{"formula": "bare Mo(110) versus dried amorphous SiO2, with strained, exposed Si and 1.4 free OH per nm²", "case": "initial uptake of MoCl5 after the inhibitor aniline (100 Pa; a layer with a one-molecule gap in each cell wherever it stays), 10 Pa precursor partial pressure", "xc": "transition-state theory on optB88-vdW//r2SCAN+rVV10 (no better than guessing on published processes)", "remark": "r2SCAN+rVV10 missed its lab check on sticking probabilities; first steps on ideal surfaces, not a film's selectivity; one patch of a glass that a learned potential made; the slab has a lower form; this approach missed its lab check on selectivity; uptake on Mo(110) may be too high; uptake on dried SiO2 is rough", "log10 of the uptake rate on Mo(110) over that on dried SiO2 (250 °C)": 0.1, "log10 of the uptake rate on Mo(110) over that on dried SiO2 (400 °C)": 0.0, "log10 of the uptake rate on Mo(110) over that on dried SiO2 (550 °C)": 0.2}
{"formula": "Sb(NH2)⁻ formation through loss of neutral NH2 in DEA to gaseous Sb(NH2)2", "xc": "ωB97M-V//ωB97X-D3(BJ)", "remark": "not checked against measurements", "reaction threshold energy from thermochemistry at 0 K [eV]": 1.65}
{"formula": "the gas-phase reaction TaCl5(PMe3) → TaCl5 + PMe3", "xc": "r2SCAN-D4//PBE0-D3(BJ)", "remark": "not checked against measurements", "ΔH_diss(298 K) of the bond [kJ/mol]": 128.0}
{"formula": "unimolecular decomposition ZrF4(NH3)⁻ → NH3 + ZrF4⁻ in vacuum", "xc": "ωB97M-V//ωB97X-D3(BJ)", "remark": "not checked against measurements; the ion is at best metastable; a dipole-bound anion wouldn't show in this basis", "E_diss at 0 K [eV]": 0.32}
{"formula": "N on O's site in amorphous In-Ga oxide (In:Ga = 1:2)", "xc": "DD-PBE0", "remark": "a learned potential made the glass; not checked against measurements, and a related check on crystals missed", "spread (1σ) of the +1/-1 defect transition level over sites [eV]": 0.21, "site-to-site standard deviation of the charge transition level ε(+1/-1) relative to the VBM [eV]": 0.23}
{"formula": "Ti5Si3 (pentatitanium trisilicide)", "sg": "P6_3/mcm", "case": "Mo at the Ti position (Mo_Ti), lowest-energy inequivalent site", "xc": "RPBE on r2SCAN geometries", "remark": "not checked against measurements", "Mo impurity formation energy, referenced to bulk Mo and bulk Ti [eV]": 0.14}
{"formula": "CHC overlayer on Mo(111)", "case": "A = 1.2 nm²", "xc": "rev-vdW-DF2", "remark": "the surface itself rearranges", "work function at a coverage of 13.3 per nm² [eV]": 4.25, "average Bader charge per adsorbate at a coverage of 13.3 nm⁻² [e]": -0.93}
{"formula": "gaseous tmeda", "case": "10 Pa in 100 Pa of N2, tmeda: tetramethylethylenediamine", "xc": "unimolecular rate theory on ωB97M(2)//PBE0-D3(BJ)", "remark": "the same calculation in ωB97M-V missed its lab check on main-group rates", "log10 of the upper limit to the total single-step unimolecular decomposition rate in s⁻¹ at 100 °C": -21.5, "log10 of the upper limit to the total single-step unimolecular decomposition rate in s⁻¹ at 200 °C": -12.5, "log10 of the upper limit to the total single-step unimolecular decomposition rate in s⁻¹ at 300 °C": -6.6, "log10 of the upper limit to the total single-step unimolecular decomposition rate in s⁻¹ at 400 °C": -2.4, "temperature at which the maximum estimate of the total one-step unimolecular dissociation rate reaches 0.01 s⁻¹ [°C]": 415}
{"formula": "S substituting for Ir at the Σ5 (310)[001] symmetric tilt grain boundary in IrAl with the CsCl structure", "case": "areal solute density 1/0.85 nm⁻²", "xc": "DFT (PBEsol)", "remark": "not checked against measurements; the solute relaxes over 1 Å off that site", "energy of the solute at its most stable segregation site minus that on a substitutional site in bulk IrAl [eV]": -1.92}
{"formula": "amorphous Y2Si2O7", "case": "reaction Y-O + HF → Y-F + H-O of one molecule with one Y-O bond, at one 2.22 Å bond picked as typical, with the attacked Y bonded to 7 O, and the leaving O to 1 Si and 2 Y at angles of 100° and 131° to the bond", "xc": "r2SCAN+rVV10", "remark": "this method missed its lab check on reaction energies; a learned potential made the glass; other bonds change too; the search is unsure in glasses with a metal; the molecule falls apart with no barrier; the attacked bond doesn't fully break", "energy change on reaction, starting from the free gas and the gas-free glass (negative when favoured) [eV]": -0.63}
{"formula": "aqueous half-reaction [Ge(OH)4] + 2 H⁺ + 2 e⁻ ⇌ [Ge(OH)2(H2O)] + H2O", "xc": "DLPNO-CCSD(T)/CBS//B3LYP-D4 plus ωB97M-V/SMD solvation with no outer waters", "remark": "the same calculation in ωB97M-V/SMD missed its lab check; the method's mean absolute error on like measurements is 0.29 V", "standard potential E° vs. SHE [V]": -0.27}
{"formula": "F⁻ formation from gaseous TaF2(OH) by electron-induced ion-pair dissociation, leaving TaF(OH)⁺", "xc": "ωB97M-V//ωB97X-D3(BJ)", "remark": "not checked against measurements", "reaction threshold energy from thermochemistry at 0 K [eV]": 10.71}
{"formula": "H interstitial in amorphous In-Ga-Zn-O (In:Ga:Zn = 5:1:6)", "case": "number of atoms: 162, sample index: 3", "xc": "r2SCAN + transition-state theory", "remark": "a learned potential made the glass; not checked against measurements", "H/D diffusivity ratio, DH/DD, at 100 °C": 1.7, "H/D diffusivity ratio, DH/DD, at 200 °C": 1.6, "H/D diffusivity ratio, DH/DD, at 300 °C": 1.5, "H/D diffusivity ratio, DH/DD, at 400 °C": 1.5}
{"formula": "gaseous Cu(NMe2)", "xc": "PBE0-D3(BJ)", "r(Cu-N) between the central atom and the ligand [Å]": 1.811, "intrinsic atomic orbital (IAO) charge of the central Cu atom [e]": 0.46, "Bader charge of the central Cu atom [e]": 0.41}
{"formula": "monoclinic (P21/c) HfO2 with Ce on 6.25% of the cation sites", "case": "stress-free, one quasi-random Hf30Ce2O64 cell", "xc": "DFT-LDA", "remark": "not checked against measurements", "total energy relative to the ferroelectric orthorhombic phase (Pca21) [meV per formula unit]": -32.8}
{"formula": "(OH + H)/Si(100)-(2×1) with one pair on every dimer and all pairs oriented alike along the row", "case": "loss peak (mostly the Si-H stretch of SiH bonded to three Si) in the infrared difference spectrum (after less before, reacting groups only, field normal to the surface, 20 cm-1 line width) of the step O-H* + HfCl4 → O-HfCl3* + HCl, simulation cell of 1.2 nm²", "xc": "r2SCAN+rVV10", "remark": "the product may have lower forms", "harmonic frequency ω [1/cm]": 2149}